Crystal & Functional & Remark & Defect formation energy [eV] \\
\hline
threefold-coordinated oxygen vacancy adjacent to Al and Mg in polar HfO2 at Δμ(O) = −2 eV & HSE06 & Fermi level 2 eV below the conduction edge & 1.45 \\